With HSE, we obtain for MgB2S4 (I4/m) a lattice constant a of 6.875 Å, a lattice constant c of 5.186 Å, a density of 2.360 g/cm³, a mean distance to the nearest neighbour of 2.014 Å and a shortest distance between two atoms of 1.924 Å.
With r²SCAN, we obtain for Mg3RhGa2 (Immm) an energy of formation of -0.36 eV/atom.
Calculations on the (110) surface plane of Mg4ZnIn5 (P4/mmm) (6.7 Å film) with LDA yield a work function of 4.14 eV.
Calculations on a (100) film of BaRhPdSb2 (about 9 Å thick (on the ordered crystal's own axes), with Co for the outermost Rh) with GGA-PBEsol yield a calculated band gap of 0.00 eV.
With HSE12, we obtain for Sn substituting for Sb in YScSb2 (R-3m) (1 in 14) a density of states within about 0.4 eV of the Fermi level of 0.134 states/eV per atom.
With rVV10, we obtain for the point defect V_Pt⁰ (site 3 of 3) in HfPt3Se6Te2 (P3m1) (36-atom cell, from the pure elements) a defect formation energy of 2.32 eV.
Calculations on a (010) film of InBi (about 8 Å thick (on the ordered crystal's own axes), with Ga for the outermost In) with HSE (remark: doubtful) yield a density of states within about 0.2 eV of the Fermi level of 0.458 states/eV per atom.
Calculations on Nb4MnFe5Al2 (Amm2) with PET-OMat-S (machine-learned potential) yield a shear modulus (Hill average) of 87.06 GPa, a Young's modulus (Hill average) of 225.0 GPa, a highest zone-centre vibration of the computed cell of 422.7 cm⁻¹, an energy of mixing from Nb2Mn3Al and Nb2Fe3Al in the P63/mmc structure of -0.285 meV/atom, a Poisson's ratio (Hill average) of 0.292 and a longitudinal speed of sound in a polycrystal of 6.233 km/s.
Calculations on the (110) surface of Ta2Ru (P4/mmm) (9.0 Å film) with HSE (remark: doubtful: it includes the strain energy of another functional's geometry) yield a surface energy of 2.69 J/m2.
With OFR2, we obtain for TiNbMnRu (F-43m) a density of states within about 0.2 eV of the Fermi level of 0.309 states/eV per atom and a mean Fermi velocity of 4.300 10⁵ m/s.
With r²SCAN, we obtain for the point defect Pb_Bi in MnBiNbO5 (P1) (1 in 4) a substitution energy of -0.32 eV.
Calculations on the (100) surface of Ni5Sn (Cmmm) (3.7 Å film) with PBEsol+SOC yield a surface energy of 2.04 J/m2.
Calculations on HfZr4Nb2N7 (Cm) with r²SCAN yield a lattice constant a of 5.551 Å, a lattice constant b of 3.205 Å and a lattice constant c of 18.33 Å.
With MACE-MPA-0 (machine-learned potential), we obtain for Al6As5Se (C2/m) a bulk modulus of 80 GPa.
With LDA, we obtain for a neutral O vacancy (site 1 of 3) in a sheet of As2O3 (20-atom cell, O-rich) (remark: doubtful: it includes the strain energy of another functional's geometry) a defect formation energy of 2.89 eV.
With PBEsol+DMFT, we obtain for Cd2MnSbO6 (C2/m) (remark: not the ground state) a largest lasting moment of a d shell in the paramagnet of 3.904 μB and a largest instantaneous moment of a d shell of 3.981 μB.